Calculated properties

Q: What does RPBE//rev-vdW-DF2 give for Si2H6 adsorbed on Si-terminated CoSi2(111) precovered with 2.7 Me-amd per nm² (1.49 nm² cell, Me-amd: N,N'-dimethylacetamidinate) (remark: the same calculation in rev-vdW-DF2 missed its lab check on clean surfaces; the layer has a lower arrangement that the search missed)?
A: The adsorption energy (negative if bound) is -0.15 eV.

Q: What does HSE06-D3//r²SCAN+rVV10 give for EtOH adsorbed on AlN(10-10), with one NH2 on each top Al and one H on each top N (intact molecule, surface coverage 1.08 nm^-2) (remark: not checked against measurements)?
A: The adsorption energy (negative if bound) is -0.61 eV.

Q: What does r²SCAN+rVV10//rev-vdW-DF2 give for NO adsorbed on RuAl(110) exposing both Al and Ru atoms (remark: the same calculation in rev-vdW-DF2 missed its lab check; the slab's lower magnetic state isn't used)?
A: The adsorption energy (negative if bound) is -2.87 eV and the formation energy (against NH3(g), H2O(g) and H2(g)) is 1.59 eV.

Q: What does RPBE//rev-vdW-DF2 give for I/WSi2(112) (tetragonal, Si termination, W precoverage 18.5 nm⁻²) (1.24 nm² surface supercell) (remark: the same calculation in rev-vdW-DF2 missed its lab check on clean surfaces; the layer is metastable)?
A: The adsorption energy (negative if bound) is -3.82 eV and the change in adsorption energy from the clean surface (positive if weaker) is -1.47 eV.

Task: estimate the rev-vdW-DF2//r²SCAN+rVV10 result for SiMe3Cl adsorbed on bare amorphous HfO2 (intact molecule, surface coverage 0.84 nm^-2) (remark: not checked against measurements; one small patch, and a learned potential made the glass; at best metastable, as a reacted form is lower in r2SCAN+rVV10).
Answer: adsorption energy (negative if bound) -0.94 eV

Q: What does r²SCAN+rVV10//rev-vdW-DF2 give for H2O(ads) on Ru(0001) (1.9 CH3C5H4/nm² preadsorbed) (1.59 nm² surface supercell) (remark: the same calculation in rev-vdW-DF2 missed its lab check on clean surfaces)?
A: The adsorption energy (negative if bound) is -0.65 eV.

Task: estimate the optB88-vdW//rev-vdW-DF2 result for N(CH3)2-precovered (3.9 nm⁻²), Si-terminated NbSi2(10-12) with adsorbed SiH4 (1.53 nm² surface supercell) (remark: the same calculation in rev-vdW-DF2 missed its lab check on clean surfaces; the layer rearranges into a higher form than its reference, and a lower one may exist; it may split as it lands).
Answer: adsorption energy (negative if bound) -0.15 eV

Task: estimate the RPBE result for adsorbed C2H6 on bare Ta(110) (intact molecule, surface coverage 0.81 nm^-2) (remark: the same calculation in r2SCAN+rVV10 missed its lab check).
Answer: adsorption energy (negative if bound) -0.01 eV

Q: What does optB88-vdW//rev-vdW-DF2 give for PF3 adsorbed on Ni-terminated δ-Ni2Si(100) (axes b < a < c) precovered with 15.3 Si per nm² (1.05 nm² cell) (remark: the same calculation in rev-vdW-DF2 missed its lab check on clean surfaces)?
A: The adsorption energy (negative if bound) is -0.39 eV.

Q: What does r²SCAN+rVV10//rev-vdW-DF2 give for MoO2Cl2 adsorbed on Si-terminated tetragonal MoSi2(112) precovered with 7.3 H per nm² (1.24 nm² cell) (remark: the same calculation in rev-vdW-DF2 missed its lab check on clean surfaces; the surface itself rearranges; the layer rearranges into a higher form than its reference, and a lower one may exist; an adsorbed state may be short-lived; it may split as it lands)?
A: The adsorption energy (negative if bound) is -3.47 eV and the change in adsorption energy from the clean surface (positive if weaker) is -0.22 eV.

Q: What does RPBE//rev-vdW-DF2 give for AlH3(N(CH3)3) adsorbed on Al-terminated Al3Ta(110) precovered with 5.7 I per nm² (1.4 nm² surface supercell) (remark: the same calculation in rev-vdW-DF2 missed its lab check on clean surfaces; the layer rearranges into a higher form than its reference, and a lower one may exist; an adsorbed state may be short-lived)?
A: The adsorption energy (negative if bound) is -0.28 eV.

Task: estimate the r²SCAN+rVV10//rev-vdW-DF2 result for PtCl2(CO)2 adsorbed on Si-terminated PtSi(011) (b < a < c) precovered with 5.7 Cl nm⁻² (1.58 nm² surface supercell) (remark: the same calculation in rev-vdW-DF2 missed its lab check on clean surfaces).
Answer: adsorption energy (negative if bound) -0.51 eV

Task: estimate the ωB97M-V//r²SCAN+rVV10 result for N2H4 at the mono-Cl-terminated Si(111) surface, one Cl per topmost Si (intact molecule, surface coverage 0.87 nm^-2) (remark: not checked against measurements).
Answer: adsorption energy (negative if bound) -0.21 eV

Task: estimate the r²SCAN+rVV10//rev-vdW-DF2 result for SiH4* on I-precovered Mo(110), 6.2 I nm⁻² (1.12 nm² surface supercell) (remark: the same calculation in rev-vdW-DF2 missed its lab check on clean surfaces; the layer rearranges into a higher form than its reference, and a lower one may exist; it may split as it lands).
Answer: adsorption energy (negative if bound) -0.50 eV

Task: estimate the HSE06-D3//r²SCAN+rVV10 result for Ta(NtBu)(NEt2)3 adsorbed on bare bixbyite In2O3(111) (intact molecule, surface coverage 0.56 nm^-2) (remark: not checked against measurements).
Answer: adsorption energy (negative if bound) -2.67 eV

Q: What does RPBE//rev-vdW-DF2 give for CH3CHCH2 adsorbed on Al-terminated Ni2Al3(10-11) (remark: the same calculation in rev-vdW-DF2 missed its lab check)?
A: The adsorption energy (negative if bound) is -0.94 eV and the formation energy (against CH4(g) and H2(g)) is 2.10 eV.